Calculated properties

Within HSE06, a Si dangling bond with three C neighbors and an added Cl atom near the polar 4H-SiC/SiO2 interface in model 3 (depth 0.7 Å in the 4H-SiC, SiO2 on Si-face (0001), interface 1) (remark: one site in one model; shallow levels aren't counted; a lower structure may be missing; its depth differs with its charge) is found to have a lowest-energy charge state throughout the 4H-SiC gap of 0.00 e.